Computed values

Mg2Zn5S7 in R3m, #160; GGA-PBEsol; harmonic average of the effective mass of holes over crystal directions: 0.492 m_0; Hill shear modulus: 27.62 GPa; VRH Young's modulus: 73.40 GPa; C11: 117.4 GPa; C12: 51.64 GPa